DFT results

Ta2PdS6 (space group C2/m) by rVV10 => average DOS within approximately ±0.4 eV of the Fermi level 0.131 states/eV per atom
Mo6ScCo17 (space group C2) by HSE12s => average DOS within approximately ±0.4 eV of the Fermi level 0.476 states/eV per atom
MgCu6Al (space group P-6m2), neutral C_i, cell size N_atoms = 24 by r2SCAN => average DOS within approximately ±0.4 eV of the Fermi level 0.269 states/eV per atom
ordered YTe0.5Se0.5 (space group P4mm), neutral V_Y (next to 4 Se and 2 Te), cell size N_atoms = 32 by r2SCAN => average DOS within approximately ±0.4 eV of the Fermi level 0.475 states/eV per atom
ZrPdIn5 (space group P4/mmm), Ni_Pd, 25% Ni doping by r2SCAN+SOC => average DOS within approximately ±0.4 eV of the Fermi level 0.451 states/eV per atom
Sc6P3As2Sb (space group C2/m) by PBEsol (remark: doubtful: it relaxed to a cell whose proportions differ from the given one's by over 8%) => average DOS within approximately ±0.4 eV of the Fermi level 0.190 states/eV per atom
AgIn3 (space group Pm-3m) by LDA (remark: doubtful) => average DOS within approximately ±0.4 eV of the Fermi level 0.411 states/eV per atom
AgCu2O4 (space group C2/c), Pt_Cu, 1-in-8 replacement by LDA => average DOS within approximately ±0.4 eV of the Fermi level 0.406 states/eV per atom
Mo6CoAg (space group Pm-3), Pt substituting for Ag, 1 in 4 by r2SCAN => average DOS within approximately ±0.4 eV of the Fermi level 0.846 states/eV per atom, spin polarization near the Fermi level -13.80 %, largest single-site spin moment (m_max) 1.830 Bohr magnetons
CsCl-type RhIn (space group Pm-3m), Sb_Rh, 1-in-16 replacement by BEEF-vdW => average DOS within approximately ±0.4 eV of the Fermi level 0.515 states/eV per atom
ZrPtIn (space group F-43m) by SCAN+rVV10 => average DOS within approximately ±0.4 eV of the Fermi level 1.226 states/eV per atom
Y8ZnAl2 (space group P-1) by HSE12 => average DOS within approximately ±0.4 eV of the Fermi level 0.671 states/eV per atom
Y2HfP3 (space group P-3m1) by MS-B86bl => average DOS within approximately ±0.4 eV of the Fermi level 0.234 states/eV per atom
Ta3Si2 (space group P4/mbm) by WC => average DOS within approximately ±0.4 eV of the Fermi level 0.534 states/eV per atom
ordered Sn0.375Ge0.625 (space group Cm), Al_Sn (site 3 of 3), 1-in-12 replacement by r2SCAN => average DOS within approximately ±0.4 eV of the Fermi level 0.119 states/eV per atom
Sr2Pd5P2 (space group P4/mmm), neutral V_Sr (16-fold site), cell size N_atoms = 36 by r2SCAN => average DOS within approximately ±0.4 eV of the Fermi level 0.407 states/eV per atom
HfPt7 (space group C2/m) by HSE03 => average DOS within approximately ±0.4 eV of the Fermi level 0.639 states/eV per atom
Zr5Sn3C (space group P6_3/mcm) by HISS => average DOS within approximately ±0.4 eV of the Fermi level 0.433 states/eV per atom
Co7Cu3 (space group P3m1) by r2SCAN => average DOS within approximately ±0.4 eV of the Fermi level 0.669 states/eV per atom, spin polarization near the Fermi level -59.15 %, largest single-site spin moment (m_max) 1.863 Bohr magnetons
MgRh4Zn2In (space group P4/mmm), Au substituting for Mg, 1 in 4 by rMS-RPBEl => average DOS within approximately ±0.4 eV of the Fermi level 0.509 states/eV per atom
TiNbCo4Al2 (space group P-4m2), neutral V_Nb, cell size N_atoms = 32 by PBEsol => average DOS within approximately ±0.4 eV of the Fermi level 0.762 states/eV per atom
SrHfZr2N4 (space group R3m) by HSE06 => average DOS within approximately ±0.4 eV of the Fermi level 0.199 states/eV per atom
Hf2S (space group P6_3/mmc) by optB88-vdW => average DOS within approximately ±0.4 eV of the Fermi level 0.476 states/eV per atom
HfAu4Hg (space group C2/m) by HISS => average DOS within approximately ±0.4 eV of the Fermi level 0.263 states/eV per atom